CCSD(T) embedded in RPA+ gives interstitial Ni diffusion in ZrO2 (monoclinic, q=0) (remark: this method missed its lab check) an E_mig (within the (1 0 0) plane) of 1.72 eV. RPA+ on r2SCAN's orbitals predicts that interstitial Ca diffusion in TiO2 (rutile, q=+2) (remark: The test that the top is a first-order saddle didn't settle; this method missed its lab check) has a [0 0 1] migration barrier of 1.33 eV. r²SCAN gives interstitial Hf diffusion in GaAs (q=+1, unpaired electrons: 3) (remark: The search reached its limit of time before it had tried every likely hop, so a lower path is likelier than usual; If the spin changes on the way, to 1 unpaired electrons, the barrier in r2SCAN could be as low as 0.88 eV) an energy barrier for migration in three dimensions of 1.72 eV. r²SCAN gives vacancy-mediated C diffusion on the N sublattice in Si3N4 (β-phase, q=0) (remark: In r2SCAN a form with the empty site further from the guest, or the host further rearranged, lies up to 0.4 eV below the lowest compact form; The program warned of excitonic_instability at the lowest form or on the highest hop, so an electronic state may not be the lowest; At the highest saddle the closed shell isn't the lowest electronic state; this method missed its lab check) an E_m (at least along [0 0 1]) of 5.19 eV. RPA+ on HSE06's orbitals predicts that migration of the F vacancy in CaF2 (fluorite-type, q=+1) has a 1NN hop barrier (d = 2.72 Å) of 0.29 eV. HSE predicts that O migration by the vacancy mechanism in La2O3 (hexagonal, charge +2) (remark: not checked against measurements) has a single-hop diffusion barrier at the second-shortest hop distance of 3.14 Å of 0.44 eV. r²SCAN gives Mn migration by the vacancy mechanism in TaC in Fm-3m (rock-salt, on Ta's site, paired with a vacancy of Ta) (remark: The lowest form has the vacancy as far from the guest as the definition allows, so they may repel, and be kept together only by the definition) a 3D migration energy barrier E_m of 4.81 eV and a max. E_TS over solute jumps of 2.12 eV. HSE06 on a learned potential's paths gives O migration by the interstitial mechanism in KRaGdWO6 in F-43m (charge: -2, path: the easiest) a migration energy ΔE_m of 1.25 eV. HSE gives interstitial B diffusion in ordered Hf0.5Zr0.5O2 (ordered ferroelectric, q=-1) (remark: this method missed its lab check) a [0 0 1] migration barrier of 1.56 eV. r²SCAN gives Ti migration by the interstitial mechanism in HfO2 (monoclinic, charge +2) (remark: If the spin changes on the way, to 2 unpaired electrons, the barrier in r2SCAN could be as low as 2.66 eV; If the spin changes on the way, to 2 unpaired electrons, the barrier in HSE06 could be as low as 2.61 eV; this method missed its lab check) a [1 0 1] migration barrier of 2.81 eV. HSE predicts that interstitial Ni diffusion in SiC in P6_3mc (4H, q=0) has an E_mig within the (0 0 1) plane of 1.75 eV. r²SCAN gives interstitial P diffusion in Al2O3 in C2/m (θ-phase, q=-1) (remark: The lowest form's or the saddle's largest moves, in the smaller cell and then in HSE06, add up to over 0.8 Å, so HSE06's value is less sure) a [0 1 0] migration barrier of 0.61 eV and an upper-bound estimate of the (2 0 -1) in-plane migration energy barrier of 3.33 eV. HSE06 on a learned potential's paths predicts that N migration by the vacancy mechanism in rock-salt YN in Fm-3m (charge: -3, path: the easiest) has a migration energy ΔE_m of 2.54 eV. r²SCAN predicts that interstitial Zn diffusion in C (diamond-cubic, q=0) (remark: At the lowest form the closed shell isn't the lowest electronic state; In r2SCAN, at the lowest form, the triplet lies only -0.04 eV from the closed shell before it relaxes, and no path was calculated in it) has a [1 0 -1] migration barrier of 2.07 eV. RPA+ on r2SCAN's orbitals gives interstitial Ar diffusion in Ge (q=0) an energy barrier for migration in three dimensions of 1.30 eV. r2SCAN on a learned potential's paths gives interstitial Ba diffusion in BaHfSi3O9 in P-6c2 (ion charge: 2, path: the easiest) a migration energy ΔE_m of 2.71 eV.